DFT results

compound & case & functional & initial-state Si-N bond length for the ligand that is lost [Å] & cumulative Wiberg-Mayer bond order of the leaving ligand to the remaining fragment & relaxed bond stiffness (inverse compliance) of the bond being cleaved [N/m] & net Bader charge on the leaving group in the reactant [e] & vertical electronic dissociation energy (unrelaxed fragments) [kJ/mol] \\
\hline
gas-phase reaction Si(NC4H8)(OMe)3 → Si(OMe)3 + NC4H8 & NC4H8: pyrrolidino & PBE0-D3(BJ) & 1.694 & 0.84 & 473 & -0.77 & 431 \\